crystal & case & theory & remark & shortest bond from adsorbate O to surface Al [Å] & longest C-C bond length within the adsorbate [Å] & C-O bond length within the adsorbate [Å] \\
\hline
acac adsorbed on Al/Ni-terminated NiAl(110) precovered with 6.4 O per nm² & 0.94 nm² cell, acac: acetylacetonate & rev-vdW-DF2 & the search may have missed a lower arrangement of the layer & 1.99 & 1.48 & 1.32 \\